First-principles data

Crystal; Symmetry; System; Functional; Remark; Result
Pt3 Sn4(1 1 0) surface; C2/m, no. 12; thickness t = 8.0 Å; HSE06; -; density of states within about 0.2 eV of the Fermi level 0.423 states/eV per atom
Co2 Cu1 Ti2; P4/mbm, no. 127; -; PBEsol; -; "density of states within about 0.2 eV of the Fermi level 0.841 states/eV per atom; shear modulus (Hill average) 64.44 GPa; Young's modulus (Hill average) 172.4 GPa; elastic constant C11 245.4 GPa; elastic constant C12 148.7 GPa; elastic constant C13 138.2 GPa"
Nb2RhS6; C2/m; sheet, 2 layers; LDA; -; density of states within about 0.2 eV of the Fermi level 0.332 states/eV per atom
Au2 In1 Ni1; -; thin (100)-oriented layer, t_film ≈ 8 Å, surface ∥ parent {110}_tet, Sn replacing the outermost In; r2SCAN; doubtful; density of states within about 0.2 eV of the Fermi level 0.449 states/eV per atom
TiIr3; P63/mmc; (10-10) surface, 9.5 Å film; r2SCAN; doubtful; density of states within about 0.2 eV of the Fermi level 0.844 states/eV per atom
Ge6 Ta1 Ti2(0 0 1) surface; C222, no. 21; thickness t = 6.7 Å; PBEsol; -; density of states within about 0.2 eV of the Fermi level 0.988 states/eV per atom
Mo3 Nb1 W2(0 1 0) surface; Cmmm, no. 65; thickness t = 4.7 Å; r2SCAN; -; density of states within about 0.2 eV of the Fermi level 1.964 states/eV per atom
Ni4 Rh3; -; thin (001)-oriented layer, ~12 Å thick ({100} of the parent cubic lattice), outermost Rh replaced by Ir; PBEsol; doubtful; "density of states within about 0.2 eV of the Fermi level 1.772 states/eV per atom; largest spin moment on one atom 0.643 μB"
Ru3 V1(0001) surface; P6₃/mmc, no. 194; thickness t = 6.3 Å; r²SCAN+SOC; -; density of states within about 0.2 eV of the Fermi level 1.153 states/eV per atom
Pt2B; -; (10-11) film, about 10 Å thick; MS1; -; density of states within about 0.2 eV of the Fermi level 0.344 states/eV per atom
Ga1 Hf2 N1(112̄0) surface; R3̄m, no. 166; thickness t = 4.8 Å; BLYP; -; density of states within about 0.2 eV of the Fermi level 0.523 states/eV per atom
V3Cr5; P4/mmm; (110) surface, 10.1 Å film; HISS; -; density of states within about 0.2 eV of the Fermi level 0.541 states/eV per atom
MoNi3; P63/mmc; (10-10) surface, 13.0 Å film; LDA; -; density of states within about 0.2 eV of the Fermi level 0.974 states/eV per atom
C1 Ge2 Mo2 Y2; -; thin (100)-oriented layer, about 9 Å thick, orientation given in the ordered crystal's axes, with tungsten in place of the outermost molybdenum; r2SCAN; -; density of states within about 0.2 eV of the Fermi level 0.506 states/eV per atom
C4 O1 Ti5(0 0 1) surface; Immm, no. 71; thickness t = 15.2 Å; PBEsol; -; density of states within about 0.2 eV of the Fermi level 0.274 states/eV per atom
As1 Au1 Sn1(112̄0) surface; P3m1, no. 156; thickness t = 7.8 Å; HSE06; -; density of states within about 0.2 eV of the Fermi level 0.338 states/eV per atom
C4 Hf1 Nb2 V1(1 0 0) surface; I4/mmm, no. 139; thickness t = 4.4 Å; r²SCAN+SOC; -; density of states within about 0.2 eV of the Fermi level 0.405 states/eV per atom
La1 Rh2 Si2(1 0 0) surface; I4/mmm, no. 139; thickness t = 8.2 Å; PBEsol; -; density of states within about 0.2 eV of the Fermi level 0.556 states/eV per atom
V2MoMn; F-43m; (110) surface, 8.3 Å film; HSE06; -; density of states within about 0.2 eV of the Fermi level 0.692 states/eV per atom
B11 TiAu; P4/nmm; (100) surface, 6.6 Å film; MS-B86bl; -; density of states within about 0.2 eV of the Fermi level 1.045 states/eV per atom
Ir1 Rh4; -; thin (110)-oriented layer, ~8 Å thick ({210} of the parent cubic lattice), outermost Rh replaced by Cu; PBEsol; -; density of states within about 0.2 eV of the Fermi level 1.201 states/eV per atom
Pd2 Ta1(0 0 1) surface; I4/mmm, no. 139; thickness t = 16.7 Å; r²SCAN+SOC; -; density of states within about 0.2 eV of the Fermi level 0.549 states/eV per atom
Au3 Hf2 Pd1(1 1 0) surface; P4mm, no. 99; thickness t = 9.9 Å; r²SCAN+rVV10+SOC; -; density of states within about 0.2 eV of the Fermi level 0.473 states/eV per atom
Co1 Si1 Y1; P4/nmm, no. 129; -; r²SCAN+rVV10; -; density of states within about 0.2 eV of the Fermi level 0.569 states/eV per atom
Au1 Pt2(1 0 0) surface; I4/mmm, no. 139; thickness t = 5.6 Å; HSE06; -; density of states within about 0.2 eV of the Fermi level 0.937 states/eV per atom
Mo3CoNi2Si3; Imm2; -; LDA; -; density of states within about 0.2 eV of the Fermi level 0.862 states/eV per atom
Y3Pt2PdIn2Sn; Amm2; -; r2SCAN; doubtful; density of states within about 0.2 eV of the Fermi level 0.434 states/eV per atom
V6Mo2Mn; C2/m; (001) surface, 12.6 Å film; MS1; -; density of states within about 0.2 eV of the Fermi level 1.041 states/eV per atom
C1 N2 Zr6(101̄0) surface; P3̄1m, no. 162; thickness t = 9.8 Å; HSE06; -; density of states within about 0.2 eV of the Fermi level 0.683 states/eV per atom
Ru1 Ti5; P4/mmm, no. 123; -; r2SCAN; -; density of states within about 0.2 eV of the Fermi level 1.279 states/eV per atom
Ba1 Ni3 P2(1 0 0) surface; C2/m, no. 12; thickness t = 13.2 Å; r2SCAN; -; density of states within about 0.2 eV of the Fermi level 0.687 states/eV per atom
K1 Te2 Zr1; -; thin (112̄0)-oriented layer, about 8 Å thick, orientation given in the ordered crystal's axes, with sodium in place of the outermost potassium; r2SCAN; -; density of states within about 0.2 eV of the Fermi level 0.564 states/eV per atom